Calculations on hexagonal rubidium hexabromoplatinate(IV) (P6₃mc, no. 186) with r2SCAN+rVV10 yield a magnetic moment of 0.00 μB/atom.